Calculated properties

[PBE0@PBE] monoclinic AlGaIn4N6 (Cm), (010)-oriented surface, film 5.1 angstroms in thickness: electron affinity = 4.03 eV
[PBEsol+D3(BJ)] triclinic As2S3 (P-1), isolated sheet, layer number N = 1: electron affinity = 3.24 eV
[r2SCAN] BN (P-6m2), sheet, 2 layers (remark: doubtful): electron affinity = 1.02 eV; vs measured: BN (cubic, F-43m): electron affinity -0.3 eV
[PBE] PtS4Sn, isolated sheet: electron affinity = 4.79 eV
[HSE06@PBE] orthorhombic Mg4O5Zn (Immm), (010)-oriented surface, film 8.4 angstroms in thickness: electron affinity = 1.84 eV
[SCAN] trigonal N2PbSi (P3m1), isolated sheet, layer number N = 1 (remark: doubtful): electron affinity = 4.74 eV
[r2SCAN] tetragonal GeSi (I-4m2), (100)-oriented surface, hydrogen-terminated film, 7.8 Å thick: electron affinity = 3.37 eV
[WC] Bi2Se3, isolated sheet: electron affinity = 5.14 eV
[revPBE] trigonal AlAs2In2P (P3m1), (11-20)-oriented surface, film 6.3 angstroms in thickness: electron affinity = 4.48 eV
[AM05] monoclinic Cd3SSeTe (Cm), (010)-oriented surface, film 8.7 angstroms in thickness: electron affinity = 3.99 eV
[PBEsol] trigonal AsO6PbSb (P312), (11-20)-oriented surface, film 5.1 angstroms in thickness: electron affinity = 3.91 eV
[rev-vdW-DF2] monoclinic GeSe2Sn (P21/m), isolated sheet, layer count 2: electron affinity = 4.12 eV
[RPBE] orthorhombic Ge2N2O (Cmc21), (010)-oriented surface, film 8.8 angstroms in thickness: electron affinity = 4.73 eV
[PBEsol] wurtzite SeZn, (11-20)-oriented surface, film 6.0 angstroms in thickness: electron affinity = 3.61 eV; vs measured: SeZn (F-43m): electron affinity 4.09 eV (300 K)
[r2SCAN] In3GaTe4 (I-42m), (100) surface, 8.3 Å film: electron affinity = 4.59 eV
[SCAN] B-O5Ta2, (001)-oriented surface, film 5.4 angstroms in thickness: electron affinity = 4.75 eV; vs measured: O5Ta2 (phase not stated): electron affinity 3.2 eV